Calculated properties

When F⁻-induced Si–Ge bond scission in the SiGe model cluster SiH(SiH3)2-GeH3 in water (microsolvated by 3 extra waters, 1 mol/L etchant, associative route) is calculated with ωB97M-V/SMD//B3LYP-D4 (remark: this method missed its lab check; ωB97M-V's barriers for Ge and SiGe are far above those from measured etch rates), the free energy of activation ΔG_act (25 °C, max. rise from reactants or any prior minimum) is 93.1 kJ mol⁻¹, the log₁₀(k_TST/s⁻¹) per bond (25 °C, [etchant] = 1 M) is -3.5 and the log_10 of the per-bond second-order Eyring rate constant (M⁻¹ s⁻¹) at 25 °C in the dilute limit is -3.5.
We ran DFT (PBEsol) on rock salt-type GaN:Er (8.33% of cations) (stress-free, Ga44Er4N48 SQS supercell, one configuration) (remark: not checked against measurements) and found that its a lattice parameter is 4.284 Å.
When Te-doped brookite TiO2 (2 Te on Ti sites per 8 f.u.) (one quasi-random cell, stress-free, space group Pc) is calculated with HSE06 on r2SCAN+rVV10 geometries (remark: not checked against measurements; the brookite cell's phonons weren't tested), the calculated electronic band gap is 3.1 eV.
When Ta on Zr's site beside an adatom of H in free-standing monolayer 1T-ZrS2 is calculated with r2SCAN+rVV10, the stable charge state at midgap Fermi level is 2 e.
We ran RPBE//rev-vdW-DF2 on MoOBr2* → MoOBr* + Br* on Mo(111) (remark: the saddle has no imaginary mode on a rigid slab) and found that its forward barrier Ea,fwd, referenced to the adsorbed reactant is 0.12 eV.
We ran scalar-relativistic Hartree-Fock on an isolated pair of neutral Kr and Rb atoms (lowest electronic state found, relative to the separate atoms) (remark: not checked against measurements) and found that its E_int at R = 2.2 Å is 5.011 eV, its E_int at R = 2.4 Å is 2.722 eV, its E_int at R = 2.6 Å is 1.488 eV, its E_int at R = 2.8 Å is 0.831 eV, its E_int at R = 3 Å is 0.484 eV and its E_int at R = 3.25 Å is 0.269 eV.
We ran PBEsol + Landauer transport on the bcc W(110) / Si-terminated fluorite CoSi2(111) junction (listed from the bottom up, matched at 12:7 surface cells, strained by up to 1.4%, each crystal's close-packed rows turned from the last one's by 24°) (remark: the same calculation in r2SCAN missed its lab check on sharp joins of pure metals; an idealized interface) and found that its area-normalized resistance is 2.13 fΩ m², its mean electron reflectivity seen from the lower W is 65.7 %, its mean reflection probability, electrons incident from upper CoSi2 is 63.5 % and its specific Landauer conductance (per unit area) is 0.3027 ×10¹⁵ S/m².
When an O atom (bonded to 1 In, 1 Ga and 2 Zn; 2.64 Å from the defect) at an O vacancy holding two H (charge +2; as one H on metal and a hydroxyl; the missing O was bonded to 1 In and 3 Zn; nearest metals Zn at 1.7 Å, Zn at 2.2 Å, Zn at 2.2 Å, In at 2.5 Å and Zn at 3.0 Å) in amorphous In-Ga-Zn-O (In:Ga:Zn = 2:1:3) is calculated with LAK on r2SCAN geometries (remark: such values missed their lab check; a learned potential made the glass), the C_Q(¹⁷O) is 3.14 MHz.